DFT results

With PBE0-D3(BJ)//ωB97X-D3(BJ), we obtain for the gas-phase silylation W((CH3)3CN)2(N(CH3)2)2 + Si2H6 → W((CH3)3CN)2(N(CH3)2)(SiH3) + SiH3N(CH3)2 (remark: not checked against measurements) a reaction enthalpy at 298 K of -0.6 kJ/mol.
With ωB97X-D3(BJ), we obtain for the reactant complex (RC) of the protolysis NiCl2(g) + HI(g) → NiClI(g) + HCl(g) (triplet state) a H-Cl distance (bond that the reaction forms) of 3.25 Å and a H-Cl Mayer bond order (bond that the reaction forms) of 0.00.
With PBEsol at r²SCAN's lattice, we obtain for C on P's site next to P on In's site in zinc-blende InP [F-43m] (charge +1, C3v symmetry, local vibrational mode: the highest of 8 found about its light atoms, mainly a stretch of P-C) (remark: further local modes may be missing) a harmonic wavenumber (64-site cell, one k-point) of 654 cm-1.
With DD-PBE0 on HSE06 geometries, we obtain for Cl on C's site next to Ti on Si's site in 4H-SiC [P63mc] (4H polytype, charge +1, spin 1, on the quasi-cubic site of C and the quasi-cubic site of Si, about Cs symmetry, nucleus: Cl with 3 Si at 2.24 to 2.57 Å and 1 Ti at 2.41 Å, part of the defect, 2.41 Å from the atom with the most spin) (remark: the ground state is unsure; the isotropic part lacks core polarization) an isotropic ³⁵Cl hyperfine coupling a of 40.0 MHz and an axial ³⁵Cl hyperfine coupling b (A∥ = a + 2b) of 0.59 MHz.
With rev-vdW-DF2, we obtain for the reaction Ru(dmbd)(CO)3* → Ru(CH3C(CH2)C(CH2)CH2)(CO)3* + H* on Al-terminated RuAl(100) precovered with 6.2 CH3 per nm² (1.61 nm² cell, dmbd: 2,3-dimethylbutadiene) (remark: this method missed its lab check on clean surfaces' barriers; the barrier may be too high, as the path starts above the reactants' lowest state) an activation barrier from the adsorbed reactant of 2.06 eV and an energy of the transition state relative to the gas-phase reactant of 1.42 eV.
Calculations on the (N(O) + N(O)) complex in Si2N2O [Cmc21] (charge -1, spin 1/2, about Cs symmetry, nucleus: Si with 1 O at 1.62 Å and 3 N at 1.72 Å, 4.17 Å from the atom with the most spin, mean of 2 alike) with r²SCAN on HSE06 geometries (remark: this charge is never the stable one) yield a net spin on the atom (in its Voronoi cell) of 0.003 electrons.
With DFT-PBEsol, we obtain for GaN (wurtzite), In content 16.7% of cation sites ((0001) film, 0% biaxial strain, one Ga40In8N48 SQS, lowest-barrier unconstrained switching path found, 48 f.u.) (remark: not checked against measurements) a switching barrier of 111.8 meV per formula unit.
Calculations on an F atom (bonded to C; F-C 1.37 Å; one of 3 alike) of intact adsorbed hexafluoroacetylacetone (enol) on fluorinated m-HfO2(001) with 7.6 bridging F/nm² (0.95 nm⁻² coverage) with r²SCAN ΔSCF on r²SCAN+rVV10 geometries (remark: not checked against measurements; one of several forms of this termination; the surface is metastable, as it has a lower form; at best metastable, as a reacted form is lower) yield a core-level F 1s binding-energy shift (relative to F bonded to C in gaseous Hhfac, F-C 1.35 Å) of -1.42 eV, an initial-state part of the F 1s shift (relative to F bonded to C in gaseous Hhfac, F-C 1.35 Å) of -0.10 eV and a final-state (screening) part of the F 1s shift (relative to F bonded to C in gaseous Hhfac, F-C 1.35 Å) of -1.32 eV.
Calculations on the reaction Si-Si + HCl → Si-Cl + H-Si of one molecule with one Si-Si bond in amorphous SiOₓ with x = 1.75 (modelled as Si40O70) (at one 2.34 Å bond picked as typical, with the attacked Si bonded to 3 O and 1 Si, and the leaving Si to 3 O and 1 Si at angles of 102°, 115° and 120° to the bond) with r²SCAN+rVV10 (remark: this method missed its lab check on reaction energies; the glass is a bond-switching model) yield a reaction energy (from the free gas and the empty glass, negative if favourable) of 0.00 eV.
Calculations on one CH4 molecule in hydrogenated amorphous silicon carbonitride (SiCN:H) with 21% H (modelled as Si46N32C26H28) (at one cell's bottleneck, in a ring of 10 Si, 6 C and 4 N atoms, centred 1.82 Å from the nearest atom of the undisturbed glass, closest contact H to H 1.73 Å) with rev-vdW-DF2 on r²SCAN+rVV10 geometries (remark: not checked against measurements; the glass is a bond-switching model; for the intact gas, which may also react with the glass) yield a barrier to permeation (highest point of the easiest path through the glass, relative to the free gas) of 1.10 eV.
Calculations on Os(Ti) in antiferrodistortive SrTiO3 (charge +2, spin 1, about C1 symmetry, nucleus: O with 1 Os at 1.93 Å, 1 Ti at 2.06 Å and 2 Sr at 2.74 to 2.77 Å, 1.93 Å from the atom with the most spin) with DFT-HSE06 (remark: some of the distortion may be the host's own) yield a net p spin on the atom (in its PAW sphere) of 0.114 electrons.
Calculations on an N atom (in F2N; bonded to 2 F, and to Ge of the surface) of reacted NF3 (split into F2N (on Ge) and F (on Ge)) on Ge(100)-(2×1):H with H–Ge–Ge–H dimers (0.78 nm⁻² coverage) with r²SCAN ΔSCF on r²SCAN+rVV10 geometries (remark: not checked against measurements; other products may be lower; less sure, as electrons probably drifted into a level that the hole pulls down) yield a core-level N 1s binding-energy shift (relative to N bonded to 3 F in gaseous NF3) of -7.87 eV and a final-state (screening) part of the N 1s shift (relative to N bonded to 3 F in gaseous NF3) of -3.55 eV.